- Sr<sub>3</sub>P<sub>2</sub>(10-10) slab (P-3m1), film thickness 13.2 Å: HSE06 hybrid DFT ionization potential 3.66 eV
- CdHg<sub>2</sub>S<sub>2</sub>Se(010) slab (Cmc2<sub>1</sub>), film thickness 10.9 Å: PBEsol+D3(BJ) ionization potential 5.44 eV
- Ag<sub>2</sub>CdP<sub>2</sub>S<sub>6</sub> (C2/c), 2D sheet, 1-layer slab: r2SCAN+D3(BJ) ionization potential 6.32 eV
- CuBiO3 (P21/c), (001) surface, 16.7 Å film: r2SCAN meta-GGA ionization potential 5.59 eV
- In<sub>3</sub>Ga<sub>2</sub>As<sub>2</sub>Sb<sub>3</sub>(11-20) slab (R3m), film thickness 8.8 Å: DFT-LDA ionization potential 4.82 eV
- CdCN<sub>2</sub>(10-10) slab (R-3m), film thickness 6.1 Å: r2SCAN meta-GGA ionization potential 5.43 eV
- In<sub>2</sub>ZrI<sub>6</sub> (R-3), 2D sheet, number of layers: 4: DFT-LDA ionization potential 5.62 eV
- Ga<sub>4</sub>AlN<sub>2</sub>P<sub>3</sub>(11-20) slab (R3m), film thickness 7.2 Å: SCAN+rVV10 ionization potential 5.66 eV
- CsAuSe<sub>3</sub>(001) slab (C2/c), film thickness 3.5 Å: HSE06 hybrid DFT ionization potential 5.33 eV
- Sr<sub>2</sub>YSbO<sub>6</sub>(11-20) slab (R-3), film thickness 11.7 Å: rVV10 ionization potential 5.85 eV
- K2Se5 (C2/m), (110) surface, 12.3 Å film: TM ionization potential 3.46 eV
- GaVO<sub>4</sub>(001) slab (C2/m), film thickness 18.6 Å: HSE06 hybrid DFT ionization potential 7.88 eV
- CsSnBi (P63mc), (10-10) surface, 4.0 Å film: PBEsol+D3(BJ) ionization potential 3.91 eV
- CaGe2P2 (R-3m), sheet, 1 layer: r2SCAN meta-GGA ionization potential 4.92 eV
- BaAs<sub>3</sub>(001) slab (P2<sub>1</sub>/c), film thickness 8.5 Å: r2SCAN+D3(BJ)-ATM ionization potential 3.72 eV
- Cs<sub>2</sub>RbMnO<sub>4</sub>(100) slab (Imm2), film thickness 15.7 Å: r2SCAN meta-GGA ionization potential 3.17 eV
- Hf<sub>2</sub>PtSi<sub>2</sub>(100) slab (P4/mbm), film thickness 6.3 Å: HSE06 hybrid DFT ionization potential 4.02 eV
- Cd<sub>5</sub>SSe<sub>2</sub>Te<sub>2</sub>(010) slab (Cm), film thickness 6.6 Å: DFT (PBEsol) ionization potential 5.48 eV
- In<sub>2</sub>GaAs<sub>3</sub>(110) slab (C222<sub>1</sub>), film thickness 5.7 Å: r2SCAN meta-GGA ionization potential 4.58 eV
- ScBiSb<sub>2</sub>Se<sub>6</sub> (Cm), 2D sheet, number of layers: 2: HISS (remark: doubtful) ionization potential 5.30 eV
- CuC<sub>4</sub>N<sub>2</sub>H<sub>4</sub>Cl<sub>2</sub>, Cd substitutional on Cu (Cd<sub>Cu</sub>) in a sheet, substitution level 1/4: HSEsol ionization potential 6.80 eV
- Ag<sub>2</sub>WSe<sub>4</sub> (I-42m), 2D sheet, 1-layer slab: r2SCAN+rVV10 ionization potential 5.31 eV
- YGaSe2 (R-3m), (11-20) surface, 6.0 Å film: r2SCAN meta-GGA ionization potential 4.12 eV
- PH4I (P4/nmm), sheet, 3 layers: HSE06+D3 ionization potential 7.30 eV